First-principles data

r²SCAN gives fluorite HfO2 (pressure: 3 GPa) an a of 5.016 angstrom, a crystal density of 11.08 g/cm3, a mean NN distance of 2.172 angstrom, a distance from oxygen to the closest atom in its first coordination shell of 2.172 angstrom, a maximum distance from O to its first-shell neighbors of 2.172 angstrom and a volumetric change of -1.050 %. In the lab, HfO2 (cubic, Fm-3m) at ambient pressure shows a = 5.125 Å. In the lab, HfO2 (fluorite, Fm-3m) at ambient pressure shows a density of 10.3 g/cm³ (high-temperature phase).
PBE predicts that rock-salt YS (Fm-3m) has an a of 5.528 angstrom, a crystal density of 4.756 g/cm3 and a mean NN distance of 2.764 angstrom. In experiments on YS (Fm-3m), a = 5.5 Å (NaCl structure) and the density is 4.92 g/cm³ (cubic).